Computed values

PET-OMAD-S (machine-learned potential) gives InAlB2N4 [I-42m] a formation energy of -0.56 eV per atom.

optB88-vdW predicts that NbMo intermetallic [Imma] (remark: doubtful: it includes the strain energy of another functional's geometry) has a formation energy of -0.12 eV per atom.

hybrid DFT (HSE06) predicts that Ga5PAs2Sb2 [Imm2] has a formation energy of -0.35 eV per atom.

optB86b-vdW predicts that Ca3SeC3 [Cmmm] has a formation energy of -0.65 eV per atom.